Calculated properties

Fe-site Ga (Ga(Fe)) in Ba3CaFe2O9 (space group P-3m1, #164) (1/6 substitution) was studied in PBEsol+DMFT, where its largest lasting moment of a d shell in the paramagnet equals 2.871 μB and its largest instantaneous moment of a d shell equals 3.142 μB.